DFT results

Compound & Symmetry & Functional & Result \\
\hline
Ag2Pd4La & I4/mmm & DFT (r2SCAN) & Bader volume averaged over La sites 20.2 Å^3; Bader volume averaged over Pd sites 18.6 Å^3; Bader volume averaged over Ag sites 16.6 Å^3 \\
(NH4)2HPO3·H2O & P2_1/c & r2SCAN+rVV10 & Bader volume averaged over N sites 17.3 Å^3; Bader volume averaged over H sites 3.2 Å^3; Bader volume averaged over P sites 3.8 Å^3; Bader volume averaged over O sites 19.1 Å^3 \\
Ga2RuNiY & I-4m2 & DFT (r2SCAN) & Bader volume averaged over Y sites 15.7 Å^3; Bader volume averaged over Ni sites 15.3 Å^3; Bader volume averaged over Ru sites 20.5 Å^3; Bader volume averaged over Ga sites 16.7 Å^3 \\
CaCu7O12 & Im-3 & DFT (r2SCAN) & Bader volume averaged over Ca sites 10.7 Å^3; Bader volume averaged over Cu sites 7.7 Å^3; Bader volume averaged over O sites 10.2 Å^3 \\
SnCuBaSb & Cmcm & r2SCAN+rVV10 & Bader volume averaged over Ba sites 27.2 Å^3; Bader volume averaged over Cu sites 18.1 Å^3; Bader volume averaged over Sn sites 27.6 Å^3; Bader volume averaged over Sb sites 35.1 Å^3 \\
MgGa2S4 & I-4 & DFT (r2SCAN) & Bader volume averaged over Mg sites 6.4 Å^3; Bader volume averaged over Ga sites 12.5 Å^3; Bader volume averaged over S sites 31.0 Å^3 \\
In2Pd2Y3 & Cmmm & DFT (r2SCAN) & Bader volume averaged over Y sites 17.0 Å^3; Bader volume averaged over Pd sites 23.9 Å^3; Bader volume averaged over In sites 33.7 Å^3 \\
Sc6C2SeS3 & C2/m & DFT (r2SCAN) & Bader volume averaged over Sc sites 10.2 Å^3; Bader volume averaged over C sites 19.0 Å^3; Bader volume averaged over Se sites 25.6 Å^3; Bader volume averaged over S sites 24.6 Å^3 \\
C14H16S4 & P-1 & r2SCAN+rVV10 & Bader volume averaged over C sites 9.3 Å^3; Bader volume averaged over H sites 6.7 Å^3; Bader volume averaged over S sites 22.7 Å^3 \\
Zn3Cu5 & P4/mmm & DFT (r2SCAN) & Bader volume averaged over Cu sites 12.3 Å^3; Bader volume averaged over Zn sites 12.0 Å^3 \\
Ni2CaSiAs & I4mm & DFT (r2SCAN) & Bader volume averaged over Ca sites 12.7 Å^3; Bader volume averaged over Ni sites 14.0 Å^3; Bader volume averaged over Si sites 16.0 Å^3; Bader volume averaged over As sites 21.2 Å^3 \\
ZnTa2O6 & Imm2 & DFT (r2SCAN) & Bader volume averaged over Zn sites 9.4 Å^3; Bader volume averaged over Ta sites 9.1 Å^3; Bader volume averaged over O sites 13.4 Å^3 \\
Rb2LiPdBr6 & R-3m & r2SCAN+rVV10 & Bader volume averaged over Rb sites 28.5 Å^3; Bader volume averaged over Li sites 3.7 Å^3; Bader volume averaged over Pd sites 15.1 Å^3; Bader volume averaged over Br sites 35.2 Å^3 \\
Al6Ni5Co & Cmmm & DFT (r2SCAN) & Bader volume averaged over Co sites 18.1 Å^3; Bader volume averaged over Ni sites 17.7 Å^3; Bader volume averaged over Al sites 5.7 Å^3 \\
CrTaO4 & P2/c & r2SCAN+U & Bader volume averaged over Cr sites 7.7 Å^3; Bader volume averaged over Ta sites 9.0 Å^3; Bader volume averaged over O sites 11.8 Å^3 \\
TcNa2F7 & C2/c & DFT (r2SCAN) & Bader volume averaged over Na sites 8.7 Å^3; Bader volume averaged over Tc sites 8.9 Å^3; Bader volume averaged over F sites 14.1 Å^3 \\
BiSr & P4/mmm & r2SCAN+rVV10 & Bader volume averaged over Sr sites 21.1 Å^3; Bader volume averaged over Bi sites 47.0 Å^3 \\
Cs4Cu2BiAs & Amm2 & r2SCAN+rVV10 & Bader volume averaged over Cs sites 39.2 Å^3; Bader volume averaged over Cu sites 24.4 Å^3; Bader volume averaged over Bi sites 51.5 Å^3; Bader volume averaged over As sites 38.4 Å^3 \\
Mg6MnN5 & P63/mcm & DFT (r2SCAN) & Bader volume averaged over Mg sites 5.4 Å^3; Bader volume averaged over Mn sites 17.1 Å^3; Bader volume averaged over N sites 19.4 Å^3 \\
In3ZnCa4 & P4/mmm & DFT (r2SCAN) & Bader volume averaged over Ca sites 15.6 Å^3; Bader volume averaged over Zn sites 34.4 Å^3; Bader volume averaged over In sites 40.6 Å^3 \\
V2Ti4C3S3 & C2/c & DFT (r2SCAN) & Bader volume averaged over Ti sites 8.5 Å^3; Bader volume averaged over V sites 8.8 Å^3; Bader volume averaged over C sites 12.6 Å^3; Bader volume averaged over S sites 18.5 Å^3 \\
Cu3PtRh & C2/m & DFT (r2SCAN) & Bader volume averaged over Rh sites 14.6 Å^3; Bader volume averaged over Pt sites 16.2 Å^3; Bader volume averaged over Cu sites 11.2 Å^3 \\
Rh2MgLa2 & Immm & DFT (r2SCAN) & Bader volume averaged over La sites 23.5 Å^3; Bader volume averaged over Mg sites 8.6 Å^3; Bader volume averaged over Rh sites 30.0 Å^3 \\
InRuMg2 & Imm2 & DFT (r2SCAN) & Bader volume averaged over Mg sites 6.0 Å^3; Bader volume averaged over Ru sites 31.4 Å^3; Bader volume averaged over In sites 26.7 Å^3 \\